Calculated properties

monoclinic C2H8BiGeNS4 in P21 was studied in r2SCAN+rVV10 shifted to the HSE06 gap, where its zero-frequency electronic refractive index equals 2.32, its high-frequency dielectric constant equals 5.40, its optical constant n at 589 nm equals 2.48, its birefringence in the long-wavelength limit equals 0.087, its birefringence at a wavelength of 589 nm equals 0.138 and its Abbe number equals 10. Within r2SCAN shifted to the HSE06 gap, trigonal K3CaPu2O9 in P-3m1 is found to have a zero-frequency electronic refractive index of 2.13, a high-frequency dielectric constant of 4.52, an optical constant n at 589 nm of 2.26, a birefringence in the long-wavelength limit of 0.029, a birefringence at a wavelength of 589 nm of 0.052 and a photon energy at which the direct absorption coefficient reaches 1 μm⁻¹ of 2.51 eV. Within r2SCAN shifted to the HSE06 gap, trigonal Na2SnTeO6 in P-31c is found to have a zero-frequency electronic refractive index of 1.75, a high-frequency dielectric constant of 3.07, an optical constant n at 589 nm of 1.78, a birefringence in the long-wavelength limit of 0.049, a birefringence at a wavelength of 589 nm of 0.053 and an Abbe number of 40. K3Na8Fe(NO3)2(SO4)6·6H2O in R-3 was studied in r2SCAN+U+rVV10 shifted to the HSE06 gap, where its zero-frequency electronic refractive index equals 1.53, its high-frequency dielectric constant equals 2.34, its optical constant n at 589 nm equals 1.55, its birefringence in the long-wavelength limit equals 0.047, its birefringence at a wavelength of 589 nm equals 0.053 and its Abbe number equals 41. As measured, it has a refractive index of 1.449 (ungemachite, at 589 nm, along c). Within r2SCAN shifted to the HSE06 gap, benitoite-type BaTiGe3O9 is found to have a zero-frequency electronic refractive index of 1.79, a high-frequency dielectric constant of 3.21, an optical constant n at 589 nm of 1.82, a birefringence in the long-wavelength limit of 0.031, a birefringence at a wavelength of 589 nm of 0.037 and an Abbe number of 36. Measurements on BaTiGe3O9 (hexagonal, benitoite-like superstructure) find a refractive index of 1.886 (single crystal, at 589 nm, along c, 298 K, quenched). cubic Sm3Sb5O12 in I-43m was studied in r2SCAN shifted to the HSE06 gap (remark: 4f levels left out), where its zero-frequency electronic refractive index equals 2.11, its high-frequency dielectric constant equals 4.44, its optical constant n at 589 nm equals 2.18, its Abbe number equals 20, its photon energy at which the direct absorption coefficient reaches 1 μm⁻¹ equals 4.27 eV and its calculated absorption onset energy minus bandgap equals 0.01 eV. cubic Ra2ZrSnO6 in Fm-3m was studied in r2SCAN shifted to the HSE06 gap, where its zero-frequency electronic refractive index equals 2.02, its high-frequency dielectric constant equals 4.07, its optical constant n at 589 nm equals 2.05, its Abbe number equals 42, its photon energy at which the direct absorption coefficient reaches 1 μm⁻¹ equals 6.05 eV and its calculated absorption onset energy minus bandgap equals 0.55 eV. monoclinic Rb3Tl2InCl6 in C2/m was studied in r2SCAN+rVV10 shifted to the HSE06 gap, where its zero-frequency electronic refractive index equals 1.81, its high-frequency dielectric constant equals 3.28, its optical constant n at 589 nm equals 1.86, its birefringence in the long-wavelength limit equals 0.003, its birefringence at a wavelength of 589 nm equals 0.003 and its Abbe number equals 23. Within r2SCAN+U shifted to the HSE06 gap, rhombohedral BaMoF6 in R-3 is found to have a zero-frequency electronic refractive index of 1.54, a high-frequency dielectric constant of 2.37, an optical constant n at 589 nm of 1.56, a birefringence in the long-wavelength limit of 0.019, a birefringence at a wavelength of 589 nm of 0.023 and a photon energy at which the direct absorption coefficient reaches 1 μm⁻¹ of 5.48 eV. triclinic VN3S2Cl2 in P-1 was studied in r2SCAN+rVV10 shifted to the HSE06 gap, where its zero-frequency electronic refractive index equals 2.43, its high-frequency dielectric constant equals 5.89, its optical constant n at 589 nm equals 2.48, its birefringence in the long-wavelength limit equals 0.610, its birefringence at a wavelength of 589 nm equals 1.165 and its photon energy at which the direct absorption coefficient reaches 1 μm⁻¹ equals 1.71 eV. tetragonal KMgBi in P4/nmm was studied in r2SCAN+rVV10 shifted to the HSE06 gap, where its zero-frequency electronic refractive index equals 2.97, its high-frequency dielectric constant equals 8.84, its optical constant n at 589 nm equals 3.59, its birefringence in the long-wavelength limit equals 0.122, its birefringence at a wavelength of 589 nm equals 0.131 and its photon energy at which the direct absorption coefficient reaches 1 μm⁻¹ equals 1.13 eV. orthorhombic Ba3In2MoO9 in Immm was studied in r2SCAN shifted to the HSE06 gap, where its zero-frequency electronic refractive index equals 2.15, its high-frequency dielectric constant equals 4.63, its optical constant n at 589 nm equals 2.23, its birefringence in the long-wavelength limit equals 0.012, its birefringence at a wavelength of 589 nm equals 0.015 and its Abbe number equals 18. Within r2SCAN shifted to the HSE06 gap, monoclinic Hg2PdNpO6 in C2/m is found to have a zero-frequency electronic refractive index of 2.53, a high-frequency dielectric constant of 6.39, an optical constant n at 589 nm of 2.70, a birefringence in the long-wavelength limit of 0.319, a birefringence at a wavelength of 589 nm of 0.333 and a photon energy at which the direct absorption coefficient reaches 1 μm⁻¹ of 2.88 eV. hexagonal Cs4Na2BiP in P-6m2 was studied in r2SCAN shifted to the HSE06 gap + spin-orbit coupling, where its zero-frequency electronic refractive index equals 2.83, its high-frequency dielectric constant equals 8.02, its optical constant n at 589 nm equals 2.59, its birefringence in the long-wavelength limit equals 0.174, its birefringence at a wavelength of 589 nm equals 0.183 and its photon energy at which the direct absorption coefficient reaches 1 μm⁻¹ equals 0.81 eV. Tl2Sn(BO3)2 in R-3m was studied in r2SCAN+rVV10 shifted to the HSE06 gap, where its zero-frequency electronic refractive index equals 1.98, its high-frequency dielectric constant equals 3.93, its optical constant n at 589 nm equals 2.03, its birefringence in the long-wavelength limit equals 0.097, its birefringence at a wavelength of 589 nm equals 0.108 and its Abbe number equals 29. trigonal manganese bromide in P-3m1 was studied in r2SCAN+U+rVV10 shifted to the HSE06 gap, where its zero-frequency electronic refractive index equals 1.95, its high-frequency dielectric constant equals 3.81, its optical constant n at 589 nm equals 2.00, its birefringence in the long-wavelength limit equals 0.043, its birefringence at a wavelength of 589 nm equals 0.048 and its Abbe number equals 30. monoclinic Ca2RuIrO6 in C2/m was studied in r2SCAN shifted to the HSE06 gap, where its zero-frequency electronic refractive index equals 2.74, its high-frequency dielectric constant equals 7.51, its optical constant n at 589 nm equals 3.00, its birefringence in the long-wavelength limit equals 0.791, its birefringence at a wavelength of 589 nm equals 1.002 and its photon energy at which the direct absorption coefficient reaches 1 μm⁻¹ equals 1.72 eV. GeB2S4 in Cccm was studied in r2SCAN shifted to the HSE06 gap, where its zero-frequency electronic refractive index equals 2.89, its high-frequency dielectric constant equals 8.32, its optical constant n at 589 nm equals 3.17, its birefringence in the long-wavelength limit equals 0.120, its birefringence at a wavelength of 589 nm equals 0.215 and its Abbe number equals 7.6. K3NaRe2O9 in P63/mmc was studied in r2SCAN shifted to the HSE06 gap, where its zero-frequency electronic refractive index equals 1.95, its high-frequency dielectric constant equals 3.80, its optical constant n at 589 nm equals 2.01, its birefringence in the long-wavelength limit equals 0.054, its birefringence at a wavelength of 589 nm equals 0.061 and its Abbe number equals 21. Within r2SCAN+U shifted to the HSE06 gap, monoclinic Mn7V5O16 in P21/c is found to have a zero-frequency electronic refractive index of 2.30, a high-frequency dielectric constant of 5.30, an optical constant n at 589 nm of 2.59, a birefringence in the long-wavelength limit of 0.221, a birefringence at a wavelength of 589 nm of 0.292 and a photon energy at which the direct absorption coefficient reaches 1 μm⁻¹ of 1.76 eV. cubic copper(I) oxide in Pn-3m was studied in r2SCAN shifted to the HSE06 gap, where its zero-frequency electronic refractive index equals 2.59, its high-frequency dielectric constant equals 6.70, its optical constant n at 589 nm equals 2.83, its photon energy at which the direct absorption coefficient reaches 1 μm⁻¹ equals 2.67 eV, its calculated absorption onset energy minus bandgap equals 0.64 eV and its photon energy at which the direct absorption coefficient reaches 10 μm⁻¹ equals 2.86 eV. In experiments on Cu2O (Pn-3m), the refractive index is 2.849 (cuprite, at 671 nm) and the electronic permittivity is 6.46. MgV8(PO4)12 in P1 was studied in r2SCAN+U shifted to the HSE06 gap, where its zero-frequency electronic refractive index equals 2.04, its high-frequency dielectric constant equals 4.17, its optical constant n at 589 nm equals 2.36, its birefringence in the long-wavelength limit equals 0.073, its birefringence at a wavelength of 589 nm equals 0.216 and its photon energy at which the direct absorption coefficient reaches 1 μm⁻¹ equals 2.14 eV. hexagonal SrAl2P2 in P63/mmc was studied in r2SCAN shifted to the HSE06 gap, where its zero-frequency electronic refractive index equals 2.99, its high-frequency dielectric constant equals 8.95, its optical constant n at 589 nm equals 3.60, its birefringence in the long-wavelength limit equals 0.130, its birefringence at a wavelength of 589 nm equals 0.741 and its photon energy at which the direct absorption coefficient reaches 1 μm⁻¹ equals 2.07 eV. Within r2SCAN shifted to the HSE06 gap, orthorhombic indium tantalate in Pbcn is found to have a zero-frequency electronic refractive index of 2.12, a high-frequency dielectric constant of 4.48, an optical constant n at 589 nm of 2.17, a birefringence in the long-wavelength limit of 0.012, a birefringence at a wavelength of 589 nm of 0.020 and an Abbe number of 30. monoclinic SnN2S2 in C2/m was studied in r2SCAN+rVV10 shifted to the HSE06 gap, where its zero-frequency electronic refractive index equals 2.20, its high-frequency dielectric constant equals 4.83, its optical constant n at 589 nm equals 2.31, its birefringence in the long-wavelength limit equals 0.175, its birefringence at a wavelength of 589 nm equals 0.218 and its photon energy at which the direct absorption coefficient reaches 1 μm⁻¹ equals 3.01 eV. rhombohedral RaSr2(PO4)2 in R-3m was studied in r2SCAN shifted to the HSE06 gap, where its zero-frequency electronic refractive index equals 1.73, its high-frequency dielectric constant equals 2.99, its optical constant n at 589 nm equals 1.74, its birefringence in the long-wavelength limit equals 0.003, its birefringence at a wavelength of 589 nm equals 0.003 and its Abbe number equals 72. Within r2SCAN shifted to the HSE06 gap, orthorhombic Ca5AsN5 in Pbcm is found to have a zero-frequency electronic refractive index of 2.25, a high-frequency dielectric constant of 5.08, an optical constant n at 589 nm of 2.37, a birefringence in the long-wavelength limit of 0.040, a birefringence at a wavelength of 589 nm of 0.058 and an Abbe number of 13. Within r2SCAN+U shifted to the HSE06 gap, FeP2O7 in P-1 is found to have a zero-frequency electronic refractive index of 1.84, a high-frequency dielectric constant of 3.40, an optical constant n at 589 nm of 2.09, a birefringence in the long-wavelength limit of 0.352, a birefringence at a wavelength of 589 nm of 0.798 and a photon energy at which the direct absorption coefficient reaches 1 μm⁻¹ of 1.99 eV. tetragonal Cs4Zr6BBr17 in P-421m was studied in r2SCAN+rVV10 shifted to the HSE06 gap, where its zero-frequency electronic refractive index equals 2.23, its high-frequency dielectric constant equals 4.97, its optical constant n at 589 nm equals 2.39, its birefringence in the long-wavelength limit equals 0.000, its birefringence at a wavelength of 589 nm equals 0.011 and its photon energy at which the direct absorption coefficient reaches 1 μm⁻¹ equals 1.69 eV. orthorhombic BiIn2Se4I in Pnma was studied in r2SCAN shifted to the HSE06 gap + spin-orbit coupling, where its zero-frequency electronic refractive index equals 2.97, its high-frequency dielectric constant equals 8.84, its optical constant n at 589 nm equals 3.58, its birefringence in the long-wavelength limit equals 0.202, its birefringence at a wavelength of 589 nm equals 0.540 and its photon energy at which the direct absorption coefficient reaches 1 μm⁻¹ equals 1.82 eV. monoclinic C16H14CoN8 in P21/c was studied in r2SCAN+rVV10 shifted to the HSE06 gap, where its zero-frequency electronic refractive index equals 1.68, its high-frequency dielectric constant equals 2.82, its optical constant n at 589 nm equals 1.70, its birefringence in the long-wavelength limit equals 0.086, its birefringence at a wavelength of 589 nm equals 0.092 and its Abbe number equals 40. Within r2SCAN+rVV10 shifted to the HSE06 gap, monoclinic C6H16MgO8 in P21/c is found to have a zero-frequency electronic refractive index of 1.53, a high-frequency dielectric constant of 2.33, an optical constant n at 589 nm of 1.54, a birefringence in the long-wavelength limit of 0.030, a birefringence at a wavelength of 589 nm of 0.032 and an Abbe number of 68.